First-principles data

We ran ωB97X-D3(BJ) on gaseous Hf(OSiH2OSiH2OSiH2CH3)(CH3)Cp2 and found that its dipole moment is 2.55 D.

We ran r2SCAN+rVV10 on the etch step (*Si)2(*SiH)Si(NH2) + HF(g) + H2O(g) → (*Si)2(*SiH)SiF + H2O(g) + NH3(g) (HF replacing NH2, with H2O as the proton's relay) on (100) face of silicon in the 2×1 reconstruction, with each dimer passivated by one NH₂ and one H and NH₂ confined to one side of the row (1.18 nm² surface cell) (remark: this method missed its lab check on barriers) and found that its activation barrier relative to the adsorbed reactants is 0.53 eV, its transition-state energy relative to the separated reactants is -0.91 eV, its energy barrier for the back reaction from the adsorbed product complex is 0.69 eV and its max(E_later − E_earlier) over all pairs of states on the reaction pathway, desorption included is 0.76 eV.

We ran ωB97M-V//ωB97X-D3(BJ) on the fragmentation of gaseous ReOF⁺ to ReF⁺ and a neutral O atom (remark: not checked against measurements) and found that its 0 K dissociation energy is 5.60 eV.

We ran transition-state theory on HSE06-D3(BJ)//r2SCAN+rVV10 on tricarbonyl(2,3-dimethylbutadiene)ruthenium adsorbed on a full inhibitor layer of acetic acid (bound by AcOH + OH* → C2H3O2* + H2O; 3.4 per nm²) on amorphous SiO2 with 4.1 OH per nm² (1.45 nm² cell, gas at 10 Pa) (remark: not checked against measurements; one patch of a glass that a learned potential made; the slab has a lower form; with estimated vibrations) and found that its log₁₀ of the equilibrium fractional surface coverage of the undissociated molecule at 250 °C, reactions excluded is -7.8.